Simulation summary

Formula, Space group, Case, Functional, Remark, Result
Ge₄SeS₃, P-1, "Re dopant on a Ge site (Re_Ge), chemically ordered alloy, 2i lattice site, coordination shell of 2 S and 1 Se with mean radius 2.48 Å", r²SCAN+rVV10 with HSE06 band edges, -, "maximum stable charge state, q_max 1 e; lowest value of q among the stable charge states -1 e"
Al₄Sb₃As, P-43m, "interstitial Na atom (Naᵢ), alloy with an ordered atomic arrangement", DFT-HSE06, a lower state may be missing; this method missed its lab check, "maximum stable charge state, q_max 1 e; lowest value of q among the stable charge states 0.00 e"
MgZnO2, Pmc21, "Y on Zn's site, an ordered alloy", r²SCAN with HSE06 band edges, a further charge may be stable; this method missed its lab check, "maximum stable charge state, q_max 1 e; lowest value of q among the stable charge states 0.00 e"
baddeleyite-type hafnium dioxide, -, Ce dopant on a Hf site (Ce_Hf), DD-RSH-CAM, a further charge may be stable; not checked against measurements, "maximum stable charge state, q_max 0.00 e; lowest value of q among the stable charge states -1 e"
α-GeSe, Pnma, Sb on Se's site, DD-RSH-CAM, a charge may not be stable; this method missed its lab check, "maximum stable charge state, q_max 1 e"
Si₂CN₄ (silicon carbodiimide nitride), Aea2, Cd dopant on a Si site (Cd_Si), DFT-HSE06, a further charge may be stable, "maximum stable charge state, q_max 2 e"
magnesium zinc selenide (MgZn₇Se₈), F-43m, "interstitial Mo atom (Moᵢ), alloy with an ordered atomic arrangement", DD-RSH-CAM, a lower state may be missing; a further charge may be stable; this method missed its lab check, "maximum stable charge state, q_max 3 e; lowest value of q among the stable charge states 0.00 e"
YAl3N4, Cm, "Pt on Y's site, an ordered alloy", DD-RSH-CAM, a charge may not be stable; the carriers may be the host's own, "maximum stable charge state, q_max 3 e"
luzonite AlGa₃As₄, -, "Mg dopant on a Ga site (Mg_Ga), alloy with an ordered atomic arrangement", DFT-HSE06, not checked against measurements, "maximum stable charge state, q_max 0.00 e; lowest value of q among the stable charge states -1 e"
HfZrO₄ (HZO), P2₁, "Ce dopant on a Zr site (Ce_Zr), alloy with an ordered atomic arrangement", DD-RSH-CAM, a further charge may be stable; not checked against measurements, "maximum stable charge state, q_max 0.00 e"
indium aluminum arsenide (InAl₃As₄), P-43m, "Si dopant on an In site (Si_In), alloy with an ordered atomic arrangement", DD-RSH-CAM, a further charge may be stable; this method missed its lab check, "maximum stable charge state, q_max 1 e; lowest value of q among the stable charge states -1 e"
Al₇BN₈, Cm, "Sr dopant on a B site (Sr_B), alloy with an ordered atomic arrangement", DD-RSH-CAM, this method missed its lab check, "maximum stable charge state, q_max 2 e; lowest value of q among the stable charge states -1 e"
orthorhombic SBT, Cmc2₁, interstitial Mg atom (Mgᵢ), DFT-HSE06, a further charge may be stable; a lower state may be missing; this method missed its lab check, "maximum stable charge state, q_max 2 e; lowest value of q among the stable charge states 0.00 e"
ZnTe, F-43m, Bi on Zn's site, r²SCAN+rVV10 with HSE06 band edges, -, "maximum stable charge state, q_max 1 e; lowest value of q among the stable charge states -1 e"
trigonal yttrium oxyfluoride, -, Cd dopant on an Y site (Cd_Y), DD-RSH-CAM, a further charge may be stable; this method missed its lab check, "maximum stable charge state, q_max 1 e"
zinc-blende cadmium telluride, F-43m, interstitial Ti atom (Tiᵢ), DD-RSH-CAM, a lower state may be missing; a charge may not be stable; a further charge may be stable; this method missed its lab check, "maximum stable charge state, q_max 3 e"
PbZrO3, Pbam, interstitial Ag, r²SCAN with HSE06 band edges, a lower state may be missing; a further charge may be stable; the carriers may be the host's own, "maximum stable charge state, q_max 3 e; lowest value of q among the stable charge states -1 e"
rock-salt lead sulphide, -, Ga dopant on a Pb site (Ga_Pb), r²SCAN+rVV10 with HSE06 band edges, this method missed its lab check, "maximum stable charge state, q_max 1 e; lowest value of q among the stable charge states -1 e"
magnesium aluminum oxide spinel, -, Pb dopant on a Mg site (Pb_Mg), DD-RSH-CAM, a further charge may be stable, "maximum stable charge state, q_max 2 e; lowest value of q among the stable charge states 0.00 e"
an adatom of Sc on free-standing monolayer 2H-MoTe2, -, -, DFT-HSE06, a charge is only barely stable, highest thermodynamically stable charge state 2 e; smallest stable q (signed) -1 e
rhombohedral bismuth triselenide, -, "F dopant on a Se site (F_Se), Wyckoff position 6c, coordinated by 3 Bi at an average distance of 2.85 Å", DD-RSH-CAM, a further charge may be stable; this method missed its lab check, "maximum stable charge state, q_max 1 e; lowest value of q among the stable charge states 0.00 e"
cubic Sc2O3, Ia-3, interstitial N, DFT-HSE06, a lower state may be missing; a further charge may be stable; this method missed its lab check, "maximum stable charge state, q_max 3 e"
ceria (CeO2), -, Bi on Ce's site, DFT-HSE06, this method missed its lab check, "maximum stable charge state, q_max 1 e; lowest value of q among the stable charge states -1 e"
magnesium zinc selenide (MgZnSe₂), P-4m2, "interstitial Cu atom (Cuᵢ), alloy with an ordered atomic arrangement", DFT-HSE06, a lower state may be missing; this method missed its lab check, "maximum stable charge state, q_max 1 e; lowest value of q among the stable charge states 0.00 e"
indium aluminum phosphide (InAl₃P₄), P-43m, "Re dopant on an In site (Re_In), alloy with an ordered atomic arrangement", DFT-HSE06, a charge may not be stable, "maximum stable charge state, q_max 2 e"
B20 ruthenium monosilicide, -, interstitial Au atom (Auᵢ), r²SCAN with HSE06 band edges, a lower state may be missing; this method missed its lab check, "maximum stable charge state, q_max 1 e; lowest value of q among the stable charge states -1 e"
"F_S in freestanding 1L MoS₂ (2H phase, biaxial strain ε = −2%)", -, -, DFT-HSE06, -, highest thermodynamically stable charge state 1 e; smallest stable q (signed) -1 e
magnesium cadmium telluride (Mg₃CdTe₄), P-43m, "As dopant on a Mg site (As_Mg), alloy with an ordered atomic arrangement", r²SCAN+rVV10 with HSE06 band edges, a further charge may be stable, "maximum stable charge state, q_max 1 e"
rhombohedral BaTiO3, R3m, Na on Ba's site, r²SCAN with HSE06 band edges, a further charge may be stable; this method missed its lab check, "maximum stable charge state, q_max 1 e; lowest value of q among the stable charge states -1 e"
Ga7AlAs8, F-43m, "O on As's site, an ordered alloy, on the 16e site with 1 Al + 3 Ga neighbours at a mean 2.45 Å", DFT-HSE06, a further charge may be stable; this method missed its lab check, "maximum stable charge state, q_max 1 e; lowest value of q among the stable charge states -1 e"
Zn₂SnO₄ (zinc orthostannate), P4₁22, Pt dopant on a Sn site (Pt_Sn), DD-RSH-CAM, the carriers may be the host's own; a charge may not be stable, "maximum stable charge state, q_max 2 e"